LAK on r2SCAN geometries gives an O atom (bonded to 1 In and 2 Ga; 3.32 Å from the defect) at interstitial H (charge -1; as a hydroxyl; nearest metals Ga at 2.4 Å, Ga at 2.5 Å, Zn at 2.5 Å, Ga at 2.8 Å and In at 2.8 Å) in amorphous InGaZnO4 (cooled at 3 K/ps) (remark: such values missed their lab check; a learned potential made the glass; the structure isn't a minimum in HSE06; metals trap two of the electrons, and in HSE06 such forms are almost never as stable as charge +1; includes a lasting rearrangement of the glass) a C_Q (e²qQ/h) of ¹⁷O of 4.73 MHz.

HSE06 on r2SCAN geometries gives an O atom (bonded to 1 In, 1 Ga and 1 Zn; 3.92 Å from the defect) at an O vacancy (charge 0; the missing O was bonded to 3 In and 1 Ga; nearest metals In at 1.5 Å, In at 1.9 Å, Ga at 2.4 Å, In at 2.8 Å and Zn at 3.2 Å) in amorphous In-Ga-Zn-O (In:Ga:Zn = 2:1:1) (remark: such values missed their lab check; a learned potential made the glass; includes a lasting rearrangement of the glass) a C_Q (e²qQ/h) of ¹⁷O of 3.80 MHz.